indium gallium aluminum antimonide (InGaAlSb$_3$) in Cm | SevenNet-0 (machine-learned potential) | formation energy -0.15 eV per atom
alpha-titanium in P6$_3$/mmc | PBEsol | density of states within about 0.2 eV of the Fermi level 1.135 states/eV per atom | mean Fermi velocity 2.682 10⁵ m/s
InAl2NAs2 in Imm2 | PET-OMat-S (machine-learned potential) | bulk modulus 81 GPa
MnFe2Pd3Ni6 in Pm | PBEsol | shortest distance from Pd to its first shell of neighbours 2.500 Å | longest distance from Pd to its first shell of neighbours 2.681 Å
Se3As2S11 in P-1, +1.6% uniaxial strain along [001], other dimensions held | PBE+D3(BJ) (remark: doubtful) | electron effective mass 0.58 electron masses
Os$_2$P$_2$NCl in Pc, under uniaxial strain of -2.25% in the [010] direction | LDA | longest distance from Cl to its first shell of neighbours 2.336 Å | mean transverse strain 0.494 %
strontium copper oxide (Sr$_2$CuO$_4$) in I4/mmm, under uniaxial strain of +1.5% in the [001] direction | LDA | energy relative to the unstrained cell 1.760 meV/atom | uniaxial stress, positive in tension 3.126 GPa
Ca7Co2VO12 in R32 | r2SCAN | magnetic moment 0.04 μB per atom
lead strontium hafnium oxide (PbSrHf$_2$O$_6$) in P4mm | SevenNet-0 (machine-learned potential) (remark: without LO-TO splitting) | highest zone-center phonon 748 cm⁻¹
gallium aluminum telluride (GaAlTe$_3$) in Cm | PBEsol+D3 | calculated smallest direct gap 0.526 eV
Mn$_2$CoNi intermetallic in Pmmm | MEAM (force field) | shear modulus (Hill average) 61.75 GPa | Young's modulus (Hill average) 165.5 GPa | Poisson's ratio (Hill average) 0.340 | longitudinal speed of sound in a polycrystal 5.584 km/s | transverse speed of sound in a polycrystal 2.748 km/s | elastic Debye temperature 406.4 K
GeSiO4 in Cmmm, +0.8% biaxial strain in the (001) plane | SevenNet-l3i5 (machine-learned potential) (remark: without LO-TO splitting) | highest zone-center phonon 836 cm⁻¹
TlPb$_2$ intermetallic in P6/mmm | PBE | density 10.69 g/cm³ | mean distance to the nearest neighbour 3.332 Å | lattice constant a 5.693 Å | lattice constant c 3.424 Å | mean distance from the Pb site to its 11 nearest neighbours 3.540 Å
MnPdNi$_6$ intermetallic in P4/mmm | MACE-MPA-0 (machine-learned potential) | elastic constant C44 118.1 GPa
Cu$_2$Cs$_2$Cl$_3$Br$_3$ in Cm, under uniaxial strain of +0.8% in the [010] direction | LDA | largest spin moment on one atom 0.000 μB
PtSSe, sheet, +2% biaxial strain in its plane | PBE | calculated band gap 1.33 eV